Simulation summary

Cu$_2$GeCl$_6$ (#148) by r2SCAN+D3(BJ) => average volume per atom 21 Å³/atom